[VOF$_{2}$(HF)(H$_{2}$O)$_{2}$]⁺ + H⁺ + e⁻ = [VF$_{3}$(H$_{2}$O)$_{3}$]⁺ (aqueous) by r2SCAN-D4/SMD//B3LYP-D4 with no outer waters (remark: the same calculation in ωB97M-V/SMD missed its lab check; the method's mean absolute error on like measurements is 0.26 V) -> standard reduction potential vs SHE 1.04 V
hydrogen interstitial defect in amorphous In-Ga-Zn oxide of metal composition In:Ga:Zn = 2:1:1 by HISS (remark: a learned potential made the glass; not checked against measurements; some of its traps are shallow in r2SCAN, and may ionise in a larger cell) -> standard deviation over samples of the transition level (+1/-1, between each charge's most stable site) 0.22 eV
initially bare Al(111), after adsorbing 1.2 N per nm², reaction N(g) → N(surface), 0.83 nm² cell by rev-vdW-DF2//r2SCAN+rVV10 (remark: r2SCAN+rVV10 missed its lab check; a rebuilt layer, which a real surface needn't reach) -> mean reaction energy (from zero up to this coverage) -6.40 eV
amorphous AlN, reaction Al-N + HCl → Al-Cl + H-N of one molecule with one Al-N bond, at one 1.85 Å bond picked for a low transition state, with the attacked Al bonded to 4 N, and the leaving N to 4 Al at angles of 88°, 92° and 113° to the bond by PBE0-D3(BJ) on r2SCAN+rVV10 geometries (remark: a learned potential made the glass) -> theoretical gap of the cell at Γ (before the molecule comes) 4.21 eV
Cu in place of one Al atom in the top plane of the Al/Rh-terminated RhAl(110) surface by rev-vdW-DF2 (remark: this method missed its lab check on pure metals) -> substitution energy (Cu taken from solid Cu, Al returned to solid Al) 1.92 eV, segregation energy (from the like site 4.3 Å deep, negative if this site is favored) 0.08 eV
amorphous In-Ga-Zn oxide (In:Ga:Zn = 2:3:1), Ga atom (neighbours O at 1.78, 1.85 and 1.90 Å; H at 1.59 Å; nearest metal In at 3.08 Å; 1.59 Å from the defect) at an O vacancy holding one H (charge -1; as H on metal; the missing O was bonded to 2 In and 1 Ga; nearest metals Ga at 1.8 Å, In at 2.2 Å, In at 2.2 Å, Ga at 3.4 Å and In at 3.5 Å) by HSE06 ΔSCF on r2SCAN geometries (remark: not checked against measurements; a learned potential made the glass; it may ionize in a larger cell; metals trap two of the electrons, and in HSE06 such forms are almost never as stable as charge +1; includes a lasting rearrangement of the glass; without the cell's charged background, about 0.2 eV higher per unit of positive charge) -> core-level Ga 2p binding-energy shift (relative to its element's mean in the defect-free film) 0.32 eV
the transition state of the gas-phase ligand exchange TiBr4 + Al(CH3)3 → Ti(CH3)Br3 + Al(CH3)2Br, singlet path, step 2 of 2 by ωB97X-D3(BJ) -> Al-Br distance (bond that the reaction forms) 2.34 Å, Al-Br Mayer bond order (bond that the reaction forms) 0.81
Be,O-codoped wurtzite AlN with 4.17% of the cation sites occupied by Be and 4.17% of the anion sites by O, no applied stress, one quasirandom Al$_{46}$Be$_{2}$N$_{46}$O$_{2}$ supercell, single-domain homogeneous reversal by way of the h-BN-type structure by HSE06 on r2SCAN+rVV10 geometries (remark: not checked against measurements) -> switching barrier 225.6 meV per formula unit
surface decomposition of SiH$_{3}$N(CH$_{3}$)$_{2}$* to SiH$_{2}$N(CH$_{3}$)$_{2}$* + H* on the Si termination of tetragonal-phase WSi$_{2}$(112) by harmonic transition-state theory on rev-vdW-DF2 (remark: this method missed its lab check on barriers; the saddle has no imaginary mode on a rigid slab) -> log10 of the forward rate constant in s⁻¹ (200 °C) 8.9, log10 of the forward rate constant in s⁻¹ (300 °C) 9.4, log10 of the forward rate constant in s⁻¹ (400 °C) 9.7, log10 of the backward rate constant in s⁻¹ (300 °C, per site at unit coverages) 0.2, log10 of the reaction probability per collision from the gas (300 °C) 0.0
diamond cubic Si (space group Fd-3m), interstitial Al, charge +2, spin 1/2, about Td symmetry, nucleus: Si with 4 Si at 2.36 to 2.43 Å and 1 Al at 2.77 Å, 2.77 Å from the atom with the most spin, mean of 6 alike by DD-PBE0 on HSE06 geometries (remark: the isotropic part lacks core polarization) -> isotropic ²⁹Si hyperfine coupling a -23.4 MHz, axial ²⁹Si hyperfine coupling b (A∥ = a + 2b) -1.04 MHz
pyrrole adsorbed on bare α-Al2O3(0001), adsorbed as the whole molecule, 0.73 per square nanometre by ωB97M-V//r2SCAN+rVV10 -> adsorption energy (negative if bound) -1.42 eV
AlH(acac) surface species on the (111) facet of Ir, acac: acetylacetonate by rev-vdW-DF2 (remark: this method missed its lab check) -> formation energy (against Al(s), CH4(g), H2O(g) and H2(g)) 0.89 eV